Computed values

dissociative electron ionisation of an isolated BF(NH2) molecule into B(NH2)⁺, atomic fluorine and 2 outgoing electrons by ωB97M-V//ωB97X-D3(BJ) (remark: not checked against measurements) => Eth (thermochemical, 0 K) 14.49 eV